DFT results

We ran PET-OMat-S (machine-learned potential) on Ti2WMoC4 in R3m and found that its heat of formation is -0.4 eV atom⁻¹.
When InGa4PAs4 in R3m is calculated with HSE06 hybrid DFT, the heat of formation is -0.4 eV atom⁻¹.
We ran r2SCAN meta-GGA on YAgS2 in P-421m and found that its heat of formation is -1.6 eV atom⁻¹.
When Si5Ge4Sn in C2 is calculated with PET-MAD-S 1.6 (machine-learned potential), the heat of formation is 0.0 eV atom⁻¹.
We ran r2SCAN meta-GGA on Pd6Ga6AlCd2 in R-3 and found that its heat of formation is -0.5 eV atom⁻¹.
When Mo2ReS5Te in Cm is calculated with MS-PBEl (remark: doubtful: it includes the strain energy of another functional's geometry), the heat of formation is -0.5 eV atom⁻¹.
We ran DFT-LDA on Sc2Ru3Al in Cmmm (remark: doubtful: it includes the strain energy of another functional's geometry) and found that its heat of formation is -0.5 eV atom⁻¹.
When CaY2O4 in Cmcm is calculated with r2SCAN meta-GGA, the heat of formation is -3.7 eV atom⁻¹.
When Pd3AuZn4 in P4/mmm is calculated with HSE06 hybrid DFT (remark: doubtful: it includes the strain energy of another functional's geometry), the heat of formation is -0.6 eV atom⁻¹.
When Sc4RhPt2Zn in R-3m is calculated with PET-MAD-S 1.6 (machine-learned potential), the heat of formation is -1.1 eV atom⁻¹.
We ran r2SCAN+D3(BJ) on Ca2AgCu2 in C2/c and found that its heat of formation is -0.1 eV atom⁻¹.
When La4Zn4Si3Ge in Imm2 is calculated with DFT-LDA (remark: doubtful: it includes the strain energy of another functional's geometry), the heat of formation is -0.7 eV atom⁻¹.
We ran HSE06 hybrid DFT on Os2PO5 in I41/amd (remark: doubtful: it includes the strain energy of another functional's geometry) and found that its heat of formation is -1.1 eV atom⁻¹.
When Nb4Se7S in P3m1 is calculated with r2SCAN+D3(BJ), the heat of formation is -1.0 eV atom⁻¹.
When CuSn3O4 in I4mm is calculated with rev-vdW-DF2 (remark: doubtful), the heat of formation is -1.2 eV atom⁻¹.
We ran mBEEF on lanthanum orthoantimonate in I41/a (remark: doubtful: it includes the strain energy of another functional's geometry) and found that its heat of formation is -2.6 eV atom⁻¹.